Simulation summary

According to DD-PBE0 on HSE06 geometries, Ir_Zr in m-zirconia (charge +2, spin 3/2, about C1 symmetry, nucleus: Zr with 7 O at 2.03 to 2.42 Å, 3.4 Å from the atom with the most spin) (remark: not checked against measurements) has a CQ(⁹¹Zr) of -33.5 MHz.

At the PBE0-D3(BJ)/SMD//B3LYP-D4 level, the aqueous cleavage of the Zr-O bond of Zr(OH)3-OZr(OH)3 (a cluster model of ZrO2) by F⁻ (2 further explicit waters, etchant at 1 mol/L, a path on which the metal first binds the new group) (remark: this method missed its lab check; the metal has fewer neighbors than in many solids, so may react far more easily than its film; the metal may hold too few waters; ωB97M-V's barriers on metals are below measured ones; forms with a further bridge, which can be much lower, were left out) shows a Gibbs free energy barrier at 25 °C (largest rise from the reactants or any preceding minimum) of 46.0 kJ mol⁻¹ and a base-10 logarithm of the per-bond Eyring rate in s⁻¹ at 25 °C and an etchant concentration of 1 mol L⁻¹ of 4.7.

At the r²SCAN level, Sb substituting for Si at the coincidence interface of Pnma NiSi(010) with Ta-terminated WC-type TaN(0001) (solute on an Si site, 2.9 Å from the interface, 1.42 nm²/solute, 5:19 matched surface cells, rotated 7.4°, TaN strained by 3.5%/-3%) (remark: not checked against measurements; an idealized interface, with no sites tried inside the TaN) shows a segregation energy E_seg (zero: solute substituting in bulk NiSi, negative: bound) of -0.26 eV.

At the optB88-vdW//rev-vdW-DF2 level, the reaction HfH(cyclo[CCHCHCHCH])CpCl* → HfHCpCl* + cyclo[CCHCHCHCH]* on Hf/N-terminated HfN(100) (remark: the same calculation in rev-vdW-DF2 missed its lab check) shows a reaction barrier measured from the adsorbed reactant of 1.58 eV.